crystal & system & method & remark & core-level C 1s binding-energy shift (relative to C bonded to 3 H and Si in gaseous SiMe3(OEt)) [eV] \\
\hline
SiO$_{2}$ (amorphous, 4.1 surface OH per nm²) & C atom (in C4H11OSi; bonded to 3 H and Si; one of 2 alike) of the adsorbed product of the step O-H* + SiMe3(OEt) → O-SiMe2(OEt)* + CH4, coverage 0.69 per nm² & PBEsol ΔSCF on r2SCAN+rVV10 geometries & not checked against measurements; one small patch, and a learned potential made the glass; the surface is metastable, as it has a lower form; the product may have lower forms & 0.05 \\